Computed values

We ran r2SCAN+D3(BJ) on ordered Hf₀.₄Zr₀.₆Se₀.₈Te₁.₂ (Cm) and found that its volume is 28.9 Å³ per atom.
We ran LDA on the (11-20) surface of delafossite ScAgO2 (R-3m) (8.0 Å film) and found that its ionization energy is 5.21 eV.
When the (100) surface of V₈Mo (I4/mmm) (4.5 Å thick) is calculated with PBEsol, the density of states within about 0.2 eV of the Fermi level is 0.963 states/eV per atom.
When TaIr (Pmma) is calculated with r2SCAN+SOC, the density of states within about 0.4 eV of the Fermi level is 0.754 states/eV per atom.
We ran MS0 on the O_S defect in a sheet of BiSF (25% O doping) (remark: doubtful) and found that its electron affinity is 5.22 eV.
When the Ca_Ni defect in 2H-BaNiO₃ (on 1 of 6 sublattice sites) is calculated with r²SCAN, the net spin moment of the cell is 2 μB and the largest spin moment on one atom is 0.181 μB.
When ScInN2 (P3m1) is calculated with N12 (remark: doubtful: it includes the strain energy of another functional's geometry), the formation energy is -0.64 eV per atom.
We ran r2SCAN+rVV10 on Se substituting for Sn (6-fold site) in Sn3O4 (P21/c) (1 in 12) and found that its lattice constant a is 8.132 Å, its lattice constant b is 4.837 Å, its lattice constant c is 5.740 Å, its mean distance from the doped site to its 6 nearest neighbours is 2.054 Å and its change in volume per atom is -0.480 %.
When the (112̄0) surface of VMo₂C₂ (R3̄m) (10.3 Å thick) is calculated with HSE06, the density of states within about 0.2 eV of the Fermi level is 0.506 states/eV per atom.
We ran PBEsol on Sr4Ca3Au2 (C2/m) and found that its density of states within about 0.4 eV of the Fermi level is 0.979 states/eV per atom.
When In substituting for Zn in SrAgZnSi2 (I-4m2) (1 in 5) is calculated with BLYP, the density of states within about 0.4 eV of the Fermi level is 0.228 states/eV per atom.
When YAg₂In (Fm3̄m) is calculated with r²SCAN, the density of states within about 0.2 eV of the Fermi level is 0.326 states/eV per atom and the mean Fermi velocity is 7.681 10⁵ m/s.
We ran HSE06 on the Si_As defect in Pd₃As (P1) (on 1 of 8 sublattice sites) and found that its density of states within about 0.4 eV of the Fermi level is 0.322 states/eV per atom.
We ran BEEF-vdW on the La_Ca defect (next to 3 Ag, 6 P and 3 Zn) in Ca₃Ag₂Zn₂P₄ (P3̄m1) (on 1 of 9 sublattice sites) and found that its substitution energy is -0.11 eV.
When the Li_Au defect in A15 V₃Au (on 1 of 8 sublattice sites) is calculated with r2SCAN+D3(BJ), the density of states within about 0.4 eV of the Fermi level is 1.228 states/eV per atom.
We ran HSE06+D3(BJ) on ordered WSe₀.₅Te₁.₅ (Pm) (remark: doubtful: it includes the strain energy of another functional's geometry) and found that its formation energy is -0.20 eV per atom.